* additional O atom in a-TaC, mean over cells, at the most stable site: r²SCAN (remark: a most stable site has a host atom moved to another place, and a lower one may have been missed; a learned potential made the glass) distance from O to the nearest host atom 2.01 Å, coordination number of O 3.7
* an extra O atom in amorphous WSi2, mean over cells, at the highest saddle of the easiest endless path: r²SCAN (remark: a learned potential made the glass) distance from O to the nearest host atom 1.70 Å, coordination number of O 3.7